{"formula": "FeRhTa", "sg": "P6_3/mmc", "xc": "MS-PBEl", "density of states within about 0.2 eV of the Fermi level [states/eV per atom]": 0.549}
{"formula": "ZnCdSSe", "sg": "P-4m2", "xc": "PBEsol", "remark": "without LO-TO splitting", "highest zone-center phonon frequency [cm⁻¹]": 296}
{"formula": "Ti4PtZn", "sg": "Cmmm", "xc": "r²SCAN", "density of states within about 0.2 eV of the Fermi level [states/eV per atom]": 0.821}
{"formula": "BiAg3S4", "sg": "I-42m", "xc": "r²SCAN", "volume [Å³ per atom]": 24.9}